First-principles data

compound & symmetry & system & method & remark & result \\
\hline
diamond cubic Si & Fd-3m & Zn on Si's site next to Zn on Si's site, charge -1, spin 1/2, about C2h symmetry, nucleus: Si with 4 Si at 2.33 to 2.36 Å, 2.33 Å from the atom with the most spin, mean of 4 alike & hybrid DFT (HSE06) & probably depends on the cell's size & net spin on the atom (in its Voronoi cell) 0.004 electrons; net p spin on the atom (in its PAW sphere) 0.001 electrons; net d spin on the atom (in its PAW sphere) 0.001 electrons \\
4H-SiC & P6$_3$mc & Ag$_\text{Si}$ defect, 4H structure, hexagonal Si lattice site, charge-neutral, spin moment 3 μ$_B$ & DFT (r2SCAN) & - & displacement of Ag from the lattice site 0.00 Å \\
gas-phase reaction HfCpCl3 + HOSiH2OSiH2OH → Hf(OSiH2OSiH2OH)Cl3 + CpH & - & second reactant: a molecular model of a pair of neighbouring silanols; surface modeled: silica & transition-state theory with Eckart tunneling on ωB97M-V//ωB97X-D3(BJ) & not checked against measurements; a proton relay through the neighboring OH wasn't searched, and can be far lower; another of the model's groups binds in the highest saddle, which may lie too low & log10 of the reaction probability per collision (100 °C, high-pressure limit) -9.7; log10 of the reaction probability per collision (200 °C, high-pressure limit) -9.4; log10 of the reaction probability per collision (300 °C, high-pressure limit) -9.1; log10 of the reaction probability per collision (400 °C, high-pressure limit) -8.9 \\
the reaction AlClI* → AlI* + Cl* on Al-terminated γ-TiAl(110) & - & - & rev-vdW-DF2 & this method puts whole depositions too far uphill & reaction energy (each species adsorbed separately) 0.26 eV \\
TiNiSi-type LaPtSn & Pnma & r2SCAN structure, axes b < a < c & hybrid DFT (HSE06) & - & mean Fermi velocity 4.50 ×10⁵ m/s \\
amorphous SiO$_2$ after drying, with 1.4 free OH/nm² and exposed, strained Si centers & - & O atom (bonded to P, and to Si of the surface) of intact adsorbed BuPO3H2, surface coverage 0.69 nm⁻² & r2SCAN ΔSCF on r2SCAN+rVV10 geometries & not checked against measurements; one small patch, and a learned potential made the glass; the surface is metastable, as it has a lower form; at best metastable, as a reacted form is lower & core-level O 1s binding-energy shift (relative to O bonded to P in gaseous BuPO3H2) 2.36 eV; initial-state part of the O 1s shift (relative to O bonded to P in gaseous BuPO3H2) 3.08 eV; final-state (screening) part of the O 1s shift (relative to O bonded to P in gaseous BuPO3H2) -0.72 eV \\
dissociation of adsorbed CH$_3$NCH$_2$ into adsorbed CH$_3$NCH and H on the Hf/N-terminated HfN(100) surface & - & - & harmonic transition-state theory on optB88-vdW//rev-vdW-DF2 & the same calculation in rev-vdW-DF2 missed its lab check on barriers; the program warned about an electronic state & log10 of the forward rate constant in s⁻¹ (200 °C) 6.6; log10 of the forward rate constant in s⁻¹ (300 °C) 7.7; log10 of the forward rate constant in s⁻¹ (400 °C) 8.5; log10 of the backward rate constant in s⁻¹ (300 °C, per site at unit coverages) 7.5; log10 of the reaction probability per collision from the gas (300 °C) 0.0 \\
L12 Al$_3$Sc(111)/L12 Al$_3$Sc(111) interface with 27.7 × 10¹⁴ O atoms/cm² & - & bottom-up layer sequence, 0° between close-packed rows, leads aligned with one another & RPBE & the same calculation in r2SCAN missed its lab check; an idealized interface; the parted faces rebuild; a lower structure may exist & work of separation (at the weakest cut) 1.76 J/m² \\